Simulation summary

According to LDA against the same mixture relaxed again, PrNiRhAs2 (space group P4/nmm) (compare: mixture) has a ΔE_LDA vs. competing-phase mixture of -85 meV per atom.
According to DD-r2SCANH with spin-orbit coupling, Y3W2SbO12 (space group P2) has an excess of the smallest direct bandgap over the fundamental bandgap at the DD-r2SCANH level of 0.09 eV.
At the r²SCAN level, LiAlGeTe4 (space group I-4) shows a volume of 32.9 Å³ per atom.
According to r²SCAN, Cs3Na2Ti8O18 (space group Pm) (remark: the magnetic order is undecided) has a net spin moment of 0.00 μ_B/atom.
At the r2SCAN+rVV10 level, Ca3Sn2Se5 (space group I4/mmm) shows a bulk modulus of 55 GPa.
At the r²SCAN level, La3AlO (space group Pm-3m) shows a bulk modulus of 71 GPa.
At the r2SCAN+rVV10 level, the (115) surface of (CO2)(TeF6) (space group P-1) shows a γ_surf of 0.12 J m-2.
According to r²SCAN, CsCo20As6 (space group P-3m1) has a density ρ of 7.92 g/cm^3, an energy relative to competing phases of 103 meV per atom, a cohesive energy of 4.19 eV/atom and an electronic density of states at the Fermi level N(EF) of 0.78 per eV per atom.
According to r2SCAN+rVV10, W3Te3Se2S (space group Pnnm) has a bulk modulus of 45 GPa.
According to r²SCAN, Sr3Hf4N7 (space group P21/m) has a G-modulus of 118 GPa and a Young modulus of 283 GPa.
According to r²SCAN, Na4Al3Ge3O12(NO2) (space group P-4) has a stabilisation energy of the self-trapped hole relative to the delocalised hole of 1.84 eV and a STH level depth of 3.74 eV.
According to r²SCAN, zinc blende ruthenium carbide has a density ρ of 8.08 g/cm^3, an energy relative to competing phases of 367 meV per atom and a cohesive energy of 6.58 eV/atom.
At the r2SCAN+rVV10 level, ScMg2BTe (space group P4/mmm) shows a net spin moment of 0.00 μ_B/atom.
According to r²SCAN, interstitial H in FeCo2Si3 (space group P212121) has an interstitial hydrogen binding energy of -0.99 eV, an excess volume of the cell with one added H atom over the pristine cell of 0.9 Å3 and a change in total cell magnetisation on addition of one hydrogen atom of -3.9 Bohr magnetons.
At the r2SCAN+rVV10 level, BSCl(410) (space group Pnma) shows a γ_surf of 0.21 J m-2.
At the HSE06 level, strontium metatantalate (space group I4/mmm) (element: Cu) shows a mean binding energy of copper atoms in the host's interstices of -1.87 eV, a ΔV/V0 on Cu insertion of 17.4 % and a calculated bandgap of the Cu-filled structure of 0.87 eV.
According to r²SCAN, Fe2Al2N (space group P-4m2) has a density ρ of 4.95 g/cm^3, an energy relative to competing phases of 442 meV per atom, a cohesive energy of 4.61 eV/atom and an electronic density of states at the Fermi level N(EF) of 0.37 per eV per atom.
According to r2SCAN+rVV10, BaCa2Ru2O7 (space group P42/mnm) has a bulk modulus of 168 GPa.
According to r²SCAN, Tl2HfO3 (space group Pnma) has a ΔHf of -2.19 eV/atom.
According to r²SCAN, SrSc7Hf8N16 (space group R-3m) has a net spin moment of 0.00 μ_B/atom.
According to r²SCAN, FeSi-type PtAl(201) has an electron work function of 4.64 eV.
At the r²SCAN level, TaNb(001) (space group P42/mmc) shows a γ_surf of 2.45 J m-2.
At the r2SCAN+rVV10 level, CuBeGaSe3(100) (space group P21) shows a γ_surf of 0.48 J m-2.
According to r²SCAN, Hf4PdAu (space group P4/mmm) has a G-modulus of 56 GPa and a Young modulus of 149 GPa.
At the r2SCAN+rVV10 level, the neutral cadmium vacancy (V(Cd)) in Li2CdTiTe4 (space group I-42m) (at the Cd-rich extreme) shows an energy of formation of 3.00 eV.
According to r²SCAN, Be2SiC2(0001) (space group P63cm) (remark: may be polar) has a γ_surf of 1.54 J m-2.
At the r²SCAN level, the neutral oxygen vacancy (V(O)) in Th2Ir2O7 (space group Fd-3m) (at the O-rich extreme) shows an energy of formation of 4.20 eV.
At the rev-vdW-DF2 level, AuC12F23 (space group P1) shows a ΔHf of -1.09 eV/atom.
At the r2SCAN+U, scaled to measurement level, cubic double perovskite barium zinc tungstate shows a photoluminescence (PL) emission energy of divalent manganese from r2SCAN with a Hubbard U correction of 1.60 eV.
According to HSE06, Sr2Ca(SO4)F4 (space group Pmma) has a ΔHf of -3.16 eV/atom.
According to r²SCAN, Zr4W3Mo3Re2(10-10) (space group P-6m2) has a γ_surf of 2.80 J m-2.
According to r2SCAN+rVV10, KAgSe (space group P63/mmc) has a density ρ of 4.73 g/cm^3, an energy relative to competing phases of -20 meV per atom and a cohesive energy of 3.07 eV/atom. As measured, KAgSe (PbFCl type, P4/nmm) has a density of 4.84 g/cm³ (X-ray density, X-ray diffraction).